[r2SCAN+SOC] Li4Br2IClF4 (Amm2, #38): hole eff. mass (directional harmonic avg.) = 1.106 m0
[r2SCAN+rVV10] Pd3Zn (Pm-3m), -0.75% biaxial strain in the (001) plane: density of states N(E) averaged over approximately EF ± 0.2 eV = 0.989 states/eV per atom, average vF = 3.700 10⁵ m/s
[DFT (PBEsol)] NbSi2 (Cmcm, #63): softest optical mode frequency at q = 0 (negative if unstable) = 111.7 cm^-1
[PET-OMAD-S (machine-learned potential)] ordered In0.5Al0.5S (I212121, #24): V/N = 25.4 Å³ per atom
[DFT (PBEsol)] ordered PdIn0.5Ga0.5 (P4/mmm, #123): density of states N(E) averaged over approximately EF ± 0.2 eV = 0.382 states/eV per atom, average vF = 7.594 10⁵ m/s, Hill-averaged shear modulus GH = 37.03 GPa, Young's modulus (Voigt–Reuss–Hill average) = 102.3 GPa, elastic stiffness coefficient c11 = 178.1 GPa, elastic stiffness coefficient c12 = 130.5 GPa
[rVV10] orthorhombic Sb2Se3, uniaxial strain ε = +1% along [001]: softest optical mode frequency at q = 0 (negative if unstable) = 13.07 cm^-1
[PBEsol+DMFT] NbSi2C3 (P63mc, #186): largest long-lived d-shell local moment in the paramagnetic state = 0.129 μ_B, maximum short-time (τ = 0) d-shell moment = 1.628 μ_B, quasiparticle mass enhancement 1/Z = 1.066
[rVV10] ZrW2SSe5 (P3m1, #156): density of states N(E) averaged over approximately EF ± 0.2 eV = 0.388 states/eV per atom, Hill-averaged shear modulus GH = 28.10 GPa, Young's modulus (Voigt–Reuss–Hill average) = 69.16 GPa, elastic stiffness coefficient c11 = 121.3 GPa, elastic stiffness coefficient c12 = 18.32 GPa, elastic stiffness coefficient c13 = 20.78 GPa
[DFT (PBEsol)] Zn3InAlS6 (R3, #146): elastic stiffness coefficient c33 = 108.4 GPa, elastic stiffness coefficient c44 = 23.48 GPa, largest normal-mode wavenumber at the simulation cell's Brillouin-zone center = 436.2 cm^-1, Poisson's ratio (Hill) = 0.274, polycrystalline longitudinal elastic wave velocity vl = 4.697 km/s, transverse wave speed cT in a polycrystalline solid = 2.620 km/s
[HSEsol] O (P42/mnm, #136): magnetic moment per atom = 1.00 μB/atom
[r2SCAN meta-GGA] BaScSiF (P4/nmm, #129), +1.5% equibiaxial strain in (100): softest optical mode frequency at q = 0 (negative if unstable) = 55.71 cm^-1
[r2SCAN meta-GGA] Sc2Mn2CoNi3 (Fmmm, #69): softest optical mode frequency at q = 0 (negative if unstable) = 83.37 cm^-1
[PET-MAD-S 1.6 (machine-learned potential)] MgCrO4 (I41/amd) (remark: doubtful: the cell is unstable against strain in DFT): elastic stiffness coefficient c11 = 193.2 GPa, elastic stiffness coefficient c12 = 62.82 GPa, elastic stiffness coefficient c13 = 70.84 GPa, elastic stiffness coefficient c33 = 184.2 GPa, elastic stiffness coefficient c44 = -34.45 GPa
[DFT (PBEsol)] IrCu8 (I4/mmm, #139): elastic stiffness coefficient c33 = 227.6 GPa, elastic stiffness coefficient c44 = 98.48 GPa, Poisson's ratio (Hill) = 0.353, polycrystalline longitudinal elastic wave velocity vl = 4.928 km/s, transverse wave speed cT in a polycrystalline solid = 2.347 km/s, elastic-constant Debye temperature TD = 346.4 K
[SevenNet-0+D3(BJ) (machine-learned potential)] KCdSbCl6 (P312), -1% biaxial strain in the (0001) plane: strain energy per atom = 0.606 meV per atom, avg. in-plane stress (+ = tension) = -0.320 GPa
[PET-OMat-S (machine-learned potential)] Ti3B2 (P4/mbm, #127): V/N = 11.8 Å³ per atom